First-principles data

## gaseous MoF5(NiPr2), name: (diisopropylamido)pentafluoromolybdenum
PBE0-D3(BJ)//ωB97X-D3(BJ) results
remark: not checked against measurements; the ion is at best metastable
first adiabatic ionization energy: 8.93 eV

## α-aluminium oxide in R-3c, Sc incorporated on the Al sublattice, charge +1, spin 1/2, about C1 symmetry, nucleus: O with 3 Al at 1.86 to 2.01 Å, with the most spin
PBEsol on HSE06 geometries results
isotropic hyperfine interaction with the oxygen-17 nucleus: -23.6 MHz
uniaxial hyperfine constant b of the oxygen-17 nucleus (A∥ = a + 2b): -65.7 MHz
CQ(¹⁷O): -6.44 MHz
atomic spin population (Voronoi partitioning): 0.420 electrons

## beta-gallia, Rh incorporated on the Ga sublattice, Ga_oct site, q = 0
r2SCAN + T-matrix results
remark: not checked against measurements
lowest resonant phonon-scattering frequency, sharp or broad, from the scattering phase shifts: 5.2 THz

## amorphous multicomponent oxide with In, Ga and Zn cations in a mole ratio of 1:3:6, Zn atom (bonded to 4 O; 2.96 Å from the defect) at an O vacancy (charge +2; the missing O was bonded to 4 Zn; nearest metals Zn at 2.4 Å, Zn at 2.8 Å, Zn at 3.0 Å, Zn at 3.1 Å and Ga at 3.6 Å)
DFT-r2SCAN results
remark: not checked against measurements; a learned potential made the glass; includes a lasting rearrangement of the glass; without the cell's charged background, about 0.2 eV higher per unit of positive charge; with the core hole its sign may differ
Zn 1s binding energy shift without final-state effects, relative to the Zn average in the defect-free film: 0.66 eV
Zn 1s BE shift (initial state only, same atom, defective minus pristine): 0.35 eV

## single La interstitial in bond-switching amorphous SiO2 of ordinary density, EF at midgap
DFT-r2SCAN results
remark: not checked against measurements; the glass is a bond-switching model
equilibrium charge state: 1 e

## TiAl in P4/mmm, L10 structure, in compression along [001], other stresses relaxed
DFT-r2SCAN results
lowest normal-mode frequency of a small supercell at 8% compression strain (center-of-mass translations omitted, negative for an unstable mode): 3.08 THz
lowest normal-mode frequency of a small supercell at 10% compression strain (center-of-mass translations omitted, negative for an unstable mode): 1.61 THz

## trimolybdenum silicide (Mo3Si) in Pm-3n, Mn incorporated on the Mo sublattice
RPBE on r2SCAN geometries results
μ(Mn): 1.78 μB

## gaseous P(OEt), name: ethoxophosphorus
binary-encounter-Bethe (BEB) theory on G0W0 levels//ωB97X-D3(BJ) results
remark: not checked against measurements
Maxwellian electron-impact ionization rate coefficient at Te = 2 eV: 4.3e-16 m³/s
Maxwellian electron-impact ionization rate coefficient at Te = 3 eV: 2.8e-15 m³/s
Maxwellian electron-impact ionization rate coefficient at Te = 5 eV: 1.6e-14 m³/s
Maxwellian electron-impact ionization rate coefficient at Te = 10 eV: 7.9e-14 m³/s

## bare (001) surface of the monoclinic polymorph of HfO2, ordered monolayer of the thiol C11H25NS (R-SH → RS* + H*, R = 11-aminoundecyl, H* on a surface anion), 3.79 molecules per square nanometre, with 1 in the computational cell
rev-vdW-DF2 results
remark: this kind of calculation missed its lab check
adlayer thickness from the outermost atom of the uncoated surface to that of the adsorbates, disregarding hydrogen: 11.1 angstrom

## wurtzite AlN in P63mc, Ge on Al's site next to Li on Al's site, in its lowest form at each charge
DFT-HSE06 results
remark: the spin is unsure; its two charges lie on unlike sites or axes; not checked against measurements
thermodynamic transition level ε(+1/0) relative to the valence band maximum at a hydrostatic volumetric strain of -1.5%: 0.615 eV
thermodynamic transition level ε(+1/0) relative to the valence band maximum at a hydrostatic volumetric strain of +1.5%: 0.664 eV
thermodynamic transition level ε(+1/0) relative to the valence band maximum under -2% biaxial strain in the (001) plane: 0.822 eV
thermodynamic transition level ε(+1/0) relative to the valence band maximum under +2% biaxial strain in the (001) plane: 0.477 eV
defect level E(+1/0) − Ev in the most stable orientation, uniaxially stressed along [100] to -1% strain: 0.698 eV
defect level E(+1/0) − Ev in the most stable orientation, uniaxially stressed along [100] to +1% strain: 0.623 eV

## vacant oxygen site near the boundary between (11-20)-oriented ZnO and its amorphous Al2O3 overlayer, 5.3 Å into the amorphous Al2O3 from interface 1, total charge 0, reaction: the O vacancy + H2 → 2 H on its cations
RPBE results
remark: one path at one site in one model; not checked against measurements
Ea (forward): 0.73 eV
ETS − EFS: 1.71 eV
reaction energy: -0.98 eV

## interstitial H near the SiO2/Ge(001) interface, 4.2 Å into the Ge from interface 2, bonded to 2 Ge at charge +1, bonded to 1 Ge at charge -1
DFT-HSE06 results
remark: one site in one model; its depth differs with its charge; this method missed its lab check
trap energy ET − EV for the 0/-1 transition, with respect to the a-SiO2 valence band: 4.16 eV
thermodynamic transition level (0/-1), energy below the conduction band minimum of amorphous SiO2: 3.31 eV

## Aurivillius-phase SBT in Cmc21, Cu incorporated on the Bi sublattice
DFT-HSE06 results
remark: a charge may not be stable; this method missed its lab check on levels
luminescence band width at 300 K for capture of an electron by the defect with charge 0: 0.73 eV

## silicon carbide (SiC) in P63mc, interstitial H at the double Shockley stacking fault (6,2) on (0001), 4H polytype, Zhdanov notation read towards the Si face, charge state +1
HSE06 on r2SCAN geometries (VASP) results
remark: not checked against measurements; a relaxation didn't converge; the roomier sites of the hexagonal layers at the fault's edges weren't tried; uncertain by about 0.01 eV from the potential step across the fault
fault segregation energy, minimum-energy site near the middle of the polar fault, negative for attraction, relative to the guest's lower-energy side: 0.001 eV

## Ta5N6 in P63/mcm, Sb on N's site
DFT-r2SCAN results
remark: not checked against measurements; the ideal crystal is unstable in this method
dissolution energy of Sb with bulk Sb and N2 as reference states: 7.44 eV

## CaO in the rock-salt structure with Be occupying 8 of the 16 Ca sites in the cell, disorder modeled by one quasirandom supercell at zero stress
DFT (LDA) results
remark: not checked against measurements; the rock-salt cell is probably only metastable; the rock-salt cell is partly reconstructed
formation energy from 0.5 CaO (rock salt) + 0.5 BeO (wurtzite): 404.5 meV per formula unit

## reaction Ru(chd)(CO)3* + O* → Ru(cyclo[CH2CHCHCHCHCH])(CO)3* + OH* on Ru(10-15) precovered with 5.9 O per nm², 1.69 nm² cell, chd: 1,3-cyclohexadiene
RPBE//rev-vdW-DF2 results
remark: a ligand is bound by another atom than usual; the layer rearranges into a higher form than its reference, and a lower one may exist; an adsorbed state may be short-lived; the search may have missed a lower arrangement of the layer
ETS − EIS, with the reactants adsorbed separately as the initial state: 1.53 eV

## In-doped MgZnO2 (Pmc2₁), 12.5% In_Mg, 2.6×10²¹ cm⁻³, ordered alloy, neutral dopants in a periodic supercell, undoped r2SCAN lattice parameters, without SOC
LAK on r2SCAN geometries results
remark: not checked against measurements
electron–dopant scattering potential (rms matrix element × cell volume) for states 0.96 Å⁻¹ apart and 1.88 eV from the band edge: 140 eV Å³

## α-silicon nitride in P31c, Y incorporated on the Si sublattice, Wyckoff 6c, CN = 4 (N), d_avg = 1.74 Å
DFT-HSE06 results
remark: the carriers may be the host's own; a charge may not be stable; the host's gap may be too narrow; not checked against measurements
(-1/-3) level relative to the valence band maximum: 5.72 eV
(-1/-3) level's depth below the conduction band minimum: 0.41 eV

## O loss from adsorbed N2O to give N2* and O* on Rh(111) after preadsorption of 1.9 C5H5 per nm², lateral cell area: 1.57 nm²
optB88-vdW//rev-vdW-DF2 results
remark: the same calculation in rev-vdW-DF2 missed its lab check on clean surfaces' barriers; the clean surface's cell may differ in width
ΔETS relative to the clean surface (gas-phase reference for both): -0.33 eV

## clean titanium (0001) surface, ordered monolayer of the phosphonic acid C12H27O3P (R-PO(OH)2 → RPO3H* + ½ H2, R = dodecyl), 3.37 molecules per square nanometre, with 1 in the computational cell
BEEF-vdW on rev-vdW-DF2 geometries results
remark: not checked against measurements; r2SCAN+rVV10's magnetism here may be an artefact
bare-substrate work function: 4.53 eV

## atomic I adsorbed on Ni/Si-terminated NiSi(111) precovered with 1.3 iPr-amd per nm², 1.54 nm² cell, iPr-amd: N,N'-diisopropylacetamidinate
optB88-vdW//rev-vdW-DF2 results
remark: the same calculation in rev-vdW-DF2 missed its lab check on clean surfaces; the layer rearranges into a higher form than its reference, and a lower one may exist
adsorption energy ΔE_ads (exothermic negative): -2.63 eV

## Si0.5Ge0.5(100)(2×1) with two Cl per dimer (one on each atom), etch step (*Si)2(*SiCl)GeCl + H(g) → (*Si)(*SiCl)GeHCl + *Si• (H• breaking the Ge-Si back bond, from the Ge side), before the step the site Ge has bonds of 2.16 (to Cl) and 2.40, 2.41 and 2.46 Å (to Si), of which the 2.41 Å one breaks, 1.22 nm² slab cell
HSE06-D3(BJ)//r2SCAN+rVV10 with a ωB97M-V cluster correction results
remark: not checked against measurements; one random arrangement of the alloy
ΔE (separated reactants → product): -0.77 eV

## AgLaP2Se6 monolayer isostructural with monolayer CuInP2S6, down-polarized, optimized from a polar initial structure
r2SCAN+rVV10 results
remark: not checked against measurements; another form is lower than the polar one
thickness t between the top and bottom planes of atoms: 3.52 angstrom
out-of-plane dipole moment per unit area P_2D (positive upward): -1.79 pC/m
voltage of the top-side vacuum with respect to the bottom-side vacuum: -0.202 V